Crystal & Symmetry & Case & Method & Remark & Result \\
\hline
diamond cubic Si & Fd-3m & Au on Si's site next to Ga on Si's site, in its lowest form at each charge & hybrid DFT (HSE06) & - & P$_{min}$ (q = +1, E$_{F}$ at VBM), lowest principal value of the elastic dipole tensor P$_{ij}$ (P > 0 for expansion) 0.7 eV; intermediate principal value of the elastic dipole tensor (positive = expansive) for charge state +1, Fermi level at the VBM 2.1 eV; P$_{1}$ in the +1 charge state for E$_{F}$ = E$_{v}$ (elastic dipole principal values ordered P$_{1}$ ≥ P$_{2}$ ≥ P$_{3}$, positive for dilatation of the crystal) 10.3 eV \\
4H-SiC & P6$_{3}$mc, #186 & substitutional Be on the Si site complexed with substitutional B on the Si site (Be$_\text{Si}$–B$_\text{Si}$), ground-state structure at each charge state q & DFT (r2SCAN) & not checked against measurements & P$_{min}$ (q = 0), lowest principal value of the elastic dipole tensor P$_{ij}$ (P > 0 for expansion) -14.3 eV; intermediate principal elastic dipole component, charge 0 (sign convention: positive = expansive) -7.9 eV; P$_{1}$ in the 0 charge state (elastic dipole principal values ordered P$_{1}$ ≥ P$_{2}$ ≥ P$_{3}$, positive for dilatation of the crystal) -3.6 eV \\
rutile SnO$_{2}$ & P4$_{2}$/mnm, #136 & vacancy on the Sn sublattice complexed with substitutional Nb on the Sn site (V$_\text{Sn}$–Nb$_\text{Sn}$), ground-state structure at each charge state q & DFT (r2SCAN) & the supercell may bias an open shell's anisotropy; not checked against measurements & P$_{min}$ (q = -2, E$_{F}$ at VBM), lowest principal value of the elastic dipole tensor P$_{ij}$ (P > 0 for expansion) 1.1 eV; intermediate principal value of the elastic dipole tensor (positive = expansive) for charge state -2, Fermi level at the VBM 6.6 eV; P$_{1}$ in the -2 charge state for E$_{F}$ = E$_{v}$ (elastic dipole principal values ordered P$_{1}$ ≥ P$_{2}$ ≥ P$_{3}$, positive for dilatation of the crystal) 12.2 eV \\
GaN & - & substitutional Os on the Ga site (Os$_\text{Ga}$), ground-state structure at each charge state q & DD-r2SCAN & not checked against measurements & P$_{min}$ (q = +2, E$_{F}$ at VBM), lowest principal value of the elastic dipole tensor P$_{ij}$ (P > 0 for expansion) 0.8 eV; intermediate principal value of the elastic dipole tensor (positive = expansive) for charge state +2, Fermi level at the VBM 9.0 eV; P$_{1}$ in the +2 charge state for E$_{F}$ = E$_{v}$ (elastic dipole principal values ordered P$_{1}$ ≥ P$_{2}$ ≥ P$_{3}$, positive for dilatation of the crystal) 9.9 eV \\
AlN & - & substitutional Y on the Al site complexed with substitutional Sc on the Al site (Y$_\text{Al}$–Sc$_\text{Al}$), ground-state structure at each charge state q & DD-r2SCAN & not checked against measurements & P$_{min}$ (q = 0), lowest principal value of the elastic dipole tensor P$_{ij}$ (P > 0 for expansion) 18.7 eV; intermediate principal elastic dipole component, charge 0 (sign convention: positive = expansive) 31.1 eV; P$_{1}$ in the 0 charge state (elastic dipole principal values ordered P$_{1}$ ≥ P$_{2}$ ≥ P$_{3}$, positive for dilatation of the crystal) 31.8 eV \\
c-In$_{2}$O$_{3}$ & - & F interstitial complexed with substitutional Mo on the In site (F$_\text{i}$–Mo$_\text{In}$), ground-state structure at each charge state q & DD-r2SCAN & the supercell may bias an open shell's anisotropy; not checked against measurements & P$_{min}$ (q = +1, E$_{F}$ at VBM), lowest principal value of the elastic dipole tensor P$_{ij}$ (P > 0 for expansion) -1.5 eV; intermediate principal value of the elastic dipole tensor (positive = expansive) for charge state +1, Fermi level at the VBM 1.1 eV; P$_{1}$ in the +1 charge state for E$_{F}$ = E$_{v}$ (elastic dipole principal values ordered P$_{1}$ ≥ P$_{2}$ ≥ P$_{3}$, positive for dilatation of the crystal) 4.8 eV \\
α-BeO & - & B interstitial (B$_\text{i}$), in the lowest-energy configuration along its migration path & DFT-PBEsol & depends on the cell's size; not checked against measurements & P$_{min}$ (q = +3, E$_{F}$ at VBM), lowest principal value of the elastic dipole tensor P$_{ij}$ (P > 0 for expansion) 0.3 eV; intermediate principal value of the elastic dipole tensor (positive = expansive) for charge state +3, Fermi level at the VBM 3.5 eV; P$_{1}$ in the +3 charge state for E$_{F}$ = E$_{v}$ (elastic dipole principal values ordered P$_{1}$ ≥ P$_{2}$ ≥ P$_{3}$, positive for dilatation of the crystal) 22.1 eV \\
diamond-cubic Ge & Fd-3m & P on Ge's site next to a vacancy of Ge, in its lowest form at each charge & hybrid DFT (HSE06) & - & P$_{min}$ (q = 0), lowest principal value of the elastic dipole tensor P$_{ij}$ (P > 0 for expansion) -20.4 eV; intermediate principal elastic dipole component, charge 0 (sign convention: positive = expansive) -8.8 eV; P$_{1}$ in the 0 charge state (elastic dipole principal values ordered P$_{1}$ ≥ P$_{2}$ ≥ P$_{3}$, positive for dilatation of the crystal) 1.3 eV \\